{"formula": "Na3AlH6", "sg": "P21/c", "xc": "r²SCAN", "m_e* (DOS) [mₑ]": 0.44, "effective density of states at the conduction band edge at 300 K [per cm³]": 7.4e+18, "energy separation between the two lowest conduction bands [eV]": 0.82, "hole effective mass m_p* [mₑ]": 2.0, "DOS effective mass m*_DOS (holes) [mₑ]": 2.4, "effective density of states in the valence band at 300 K [per cm³]": 9.1e+19}
{"formula": "In4P6N12S", "sg": "Cm", "xc": "r²SCAN", "m_e* (DOS) [mₑ]": 1.4, "effective density of states at the conduction band edge at 300 K [per cm³]": 4.1e+19, "energy separation between the two lowest conduction bands [eV]": 0.19, "hole effective mass m_p* [mₑ]": 1.9, "DOS effective mass m*_DOS (holes) [mₑ]": 2.9, "effective density of states in the valence band at 300 K [per cm³]": 1.2e+20}
{"formula": "CsRbInCl3", "sg": "C2/m", "xc": "r2SCAN+rVV10", "m_e* (DOS) [mₑ]": 1.8, "effective density of states at the conduction band edge at 300 K [per cm³]": 5.9e+19, "energy separation between the two lowest conduction bands [eV]": 0.97, "hole effective mass m_p* [mₑ]": 2.6, "DOS effective mass m*_DOS (holes) [mₑ]": 3.8, "effective density of states in the valence band at 300 K [per cm³]": 1.9e+20}
{"formula": "CaZnSbF", "sg": "P4/nmm", "xc": "r²SCAN", "m_e* (DOS) [mₑ]": 0.39, "effective density of states at the conduction band edge at 300 K [per cm³]": 6e+18, "energy separation between the two lowest conduction bands [eV]": 1.10, "hole effective mass m_p* [mₑ]": 0.39, "DOS effective mass m*_DOS (holes) [mₑ]": 5.2, "effective density of states in the valence band at 300 K [per cm³]": 3e+20}
{"formula": "Na2PbSnF6", "sg": "R3", "xc": "r²SCAN", "m_e* (DOS) [mₑ]": 1.6, "effective density of states at the conduction band edge at 300 K [per cm³]": 4.9e+19, "energy separation between the two lowest conduction bands [eV]": 0.57, "hole effective mass m_p* [mₑ]": 4.0, "DOS effective mass m*_DOS (holes) [mₑ]": 11, "effective density of states in the valence band at 300 K [per cm³]": 9e+20}
{"formula": "C8H4F4N2O4", "sg": "C2/c", "xc": "r2SCAN+rVV10", "m_e* (DOS) [mₑ]": 6.7, "effective density of states at the conduction band edge at 300 K [per cm³]": 4.4e+20, "energy separation between the two lowest conduction bands [eV]": 0.00, "hole effective mass m_p* [mₑ]": 7.5, "DOS effective mass m*_DOS (holes) [mₑ]": 11, "effective density of states in the valence band at 300 K [per cm³]": 9e+20}
{"formula": "NaBiCoCl6", "sg": "P-31c", "xc": "r2SCAN+U+rVV10", "m_e* (DOS) [mₑ]": 21, "effective density of states at the conduction band edge at 300 K [per cm³]": 2.5e+21, "energy separation to the next conduction band of the same spin [eV]": 0.62, "hole effective mass m_p* [mₑ]": 9.1, "DOS effective mass m*_DOS (holes) [mₑ]": 11, "effective density of states in the valence band at 300 K [per cm³]": 9.7e+20}
{"formula": "Ba2CoTeO6", "sg": "Fm-3m", "xc": "r2SCAN+U", "m_e* (DOS) [mₑ]": 0.31, "effective density of states at the conduction band edge at 300 K [per cm³]": 4.4e+18, "energy separation to the next conduction band of the same spin [eV]": 1.13, "hole effective mass m_p* [mₑ]": 4.0, "DOS effective mass m*_DOS (holes) [mₑ]": 3.8, "effective density of states in the valence band at 300 K [per cm³]": 1.9e+20}
{"formula": "TlVPS5", "sg": "C2/m", "xc": "r²SCAN", "m_e* (DOS) [mₑ]": 7.3, "effective density of states at the conduction band edge at 300 K [per cm³]": 5e+20, "energy separation to the next conduction band of the same spin [eV]": 0.22, "E_CBM(opposite spin) − E_CBM [eV]": 0.72, "hole effective mass m_p* [mₑ]": 2.3, "DOS effective mass m*_DOS (holes) [mₑ]": 2.0}
{"formula": "LaAgOS", "sg": "Pcca", "xc": "r²SCAN", "m_e* (DOS) [mₑ]": 3.6, "effective density of states at the conduction band edge at 300 K [per cm³]": 1.7e+20, "energy separation between the two lowest conduction bands [eV]": 0.01, "hole effective mass m_p* [mₑ]": 1.0, "DOS effective mass m*_DOS (holes) [mₑ]": 1.1, "effective density of states in the valence band at 300 K [per cm³]": 2.7e+19}
{"formula": "Rb3NpCl7", "sg": "Cm", "xc": "r2SCAN+rVV10", "m_e* (DOS) [mₑ]": 12, "effective density of states at the conduction band edge at 300 K [per cm³]": 1.1e+21, "energy separation to the next conduction band of the same spin [eV]": 0.02, "E_CBM(opposite spin) − E_CBM [eV]": 0.77, "DOS effective mass m*_DOS (holes) [mₑ]": 14, "effective density of states in the valence band at 300 K [per cm³]": 1.3e+21}
{"formula": "K2HgUCl6", "sg": "R3", "xc": "r2SCAN+U", "m_e* (DOS) [mₑ]": 19, "effective density of states at the conduction band edge at 300 K [per cm³]": 2e+21, "energy separation to the next conduction band of the same spin [eV]": 0.48, "E_CBM(opposite spin) − E_CBM [eV]": 1.03, "hole effective mass m_p* [mₑ]": 6.6, "DOS effective mass m*_DOS (holes) [mₑ]": 4.1}
{"formula": "NaFeCl3", "sg": "P21/m", "xc": "r2SCAN+U+rVV10", "m_e* (DOS) [mₑ]": 13, "effective density of states at the conduction band edge at 300 K [per cm³]": 1.1e+21, "energy separation to the next conduction band of the same spin [eV]": 0.00, "hole effective mass m_p* [mₑ]": 25, "DOS effective mass m*_DOS (holes) [mₑ]": 21, "effective density of states in the valence band at 300 K [per cm³]": 2.5e+21}
{"formula": "CsCeTe2", "sg": "R-3m", "xc": "r2SCAN+rVV10", "m_e* (DOS) [mₑ]": 21, "effective density of states at the conduction band edge at 300 K [per cm³]": 2.4e+21, "energy separation to the next conduction band of the same spin [eV]": 0.00, "DOS effective mass m*_DOS (holes) [mₑ]": 26, "effective density of states in the valence band at 300 K [per cm³]": 3.4e+21, "spacing between the uppermost valence band and the next one of like spin [eV]": 0.81}
{"formula": "monazite-type LaAsO4", "sg": "P21/c", "xc": "r²SCAN", "m_e* (DOS) [mₑ]": 0.57, "effective density of states at the conduction band edge at 300 K [per cm³]": 1.1e+19, "energy separation between the two lowest conduction bands [eV]": 0.29, "hole effective mass m_p* [mₑ]": 4.0, "DOS effective mass m*_DOS (holes) [mₑ]": 4.1, "effective density of states in the valence band at 300 K [per cm³]": 2.1e+20}
{"formula": "Rb2NaTlBr4", "sg": "P2/m", "xc": "r2SCAN+rVV10", "m_e* (DOS) [mₑ]": 0.70, "effective density of states at the conduction band edge at 300 K [per cm³]": 1.5e+19, "energy separation between the two lowest conduction bands [eV]": 0.94, "hole effective mass m_p* [mₑ]": 2.0, "DOS effective mass m*_DOS (holes) [mₑ]": 2.4, "effective density of states in the valence band at 300 K [per cm³]": 9.6e+19}
{"formula": "CsFeCrCl6", "sg": "C2", "xc": "r2SCAN+U+rVV10", "m_e* (DOS) [mₑ]": 13, "effective density of states at the conduction band edge at 300 K [per cm³]": 1.1e+21, "energy separation to the next conduction band of the same spin [eV]": 0.01, "hole effective mass m_p* [mₑ]": 28, "DOS effective mass m*_DOS (holes) [mₑ]": 14, "effective density of states in the valence band at 300 K [per cm³]": 1.3e+21}
{"formula": "GdLuV2O8", "sg": "I-4m2", "xc": "r²SCAN", "m_e* (DOS) [mₑ]": 0.79, "effective density of states at the conduction band edge at 300 K [per cm³]": 1.8e+19, "energy separation to the next conduction band of the same spin [eV]": 0.57, "E_CBM(opposite spin) − E_CBM [eV]": 0.06, "hole effective mass m_p* [mₑ]": 5.2, "DOS effective mass m*_DOS (holes) [mₑ]": 6.9}
{"formula": "Cu3ScO6", "sg": "Cmmm", "xc": "r²SCAN", "m_e* (DOS) [mₑ]": 11, "effective density of states at the conduction band edge at 300 K [per cm³]": 9e+20, "energy separation to the next conduction band of the same spin [eV]": 0.00, "hole effective mass m_p* [mₑ]": 1.8, "DOS effective mass m*_DOS (holes) [mₑ]": 5.2, "effective density of states in the valence band at 300 K [per cm³]": 3e+20}
{"formula": "BaSrYNbO6", "sg": "P-1", "xc": "r²SCAN", "m_e* (DOS) [mₑ]": 2.1, "effective density of states at the conduction band edge at 300 K [per cm³]": 7.7e+19, "energy separation between the two lowest conduction bands [eV]": 0.01, "hole effective mass m_p* [mₑ]": 4.5, "DOS effective mass m*_DOS (holes) [mₑ]": 11, "effective density of states in the valence band at 300 K [per cm³]": 8.7e+20}
{"formula": "Ba3Er2O5Cl2", "sg": "I4/mmm", "xc": "r²SCAN", "m_e* (DOS) [mₑ]": 0.60, "effective density of states at the conduction band edge at 300 K [per cm³]": 1.2e+19, "energy separation between the two lowest conduction bands [eV]": 0.36, "hole effective mass m_p* [mₑ]": 1.5, "DOS effective mass m*_DOS (holes) [mₑ]": 4.3, "effective density of states in the valence band at 300 K [per cm³]": 2.2e+20}
{"formula": "CaAg2Te2", "sg": "P-3m1", "xc": "r2SCAN+rVV10", "m_e* (DOS) [mₑ]": 0.16, "effective density of states at the conduction band edge at 300 K [per cm³]": 1.6e+18, "energy separation between the two lowest conduction bands [eV]": 1.04, "hole effective mass m_p* [mₑ]": 0.53, "DOS effective mass m*_DOS (holes) [mₑ]": 1.0, "effective density of states in the valence band at 300 K [per cm³]": 2.7e+19}
{"formula": "NaInSn2Br6", "sg": "P1", "xc": "r2SCAN+rVV10", "m_e* (DOS) [mₑ]": 1.2, "effective density of states at the conduction band edge at 300 K [per cm³]": 3.4e+19, "energy separation between the two lowest conduction bands [eV]": 0.33, "hole effective mass m_p* [mₑ]": 2.5, "DOS effective mass m*_DOS (holes) [mₑ]": 3.8, "effective density of states in the valence band at 300 K [per cm³]": 1.9e+20}
{"formula": "Sr2RhH5", "sg": "I4mm", "xc": "r²SCAN", "m_e* (DOS) [mₑ]": 0.81, "effective density of states at the conduction band edge at 300 K [per cm³]": 1.8e+19, "energy separation between the two lowest conduction bands [eV]": 1.51, "hole effective mass m_p* [mₑ]": 1.7, "DOS effective mass m*_DOS (holes) [mₑ]": 3.7, "effective density of states in the valence band at 300 K [per cm³]": 1.8e+20}